HgBe4I10 in P1, temperature: 300
functional: Boltzmann equation in PET-MAD, on a structure that the potential relaxed and DFT didn't
ratio of coherences' conductivity κC to total lattice thermal conductivity at room temperature (Boltzmann equation, machine-learned force field): 27.00 %
τ_4ph⁻¹/τ_tot⁻¹ for heat-carrying phonons at room temperature (machine-learned potential, Boltzmann equation): 21.0 %
phonon mean-free-path at a normalised accumulated thermal conductivity of 0.5 at room temperature (Peierls–Boltzmann equation, ML interatomic potential): 14.4 nm
κL along a at room temperature (MLIP, BTE): 0.17 W m⁻¹ K⁻¹
b-axis lattice thermal conductivity at room temperature (machine-learned interatomic potential, phonon BTE): 0.22 W m⁻¹ K⁻¹
MLIP-based BTE lattice thermal conductivity along c at room temperature: 0.23 W m⁻¹ K⁻¹

Cs3AgMgSe2I2 in I-4m2, (107) surface
functional: r2SCAN
E_surf: 0.22 J m⁻²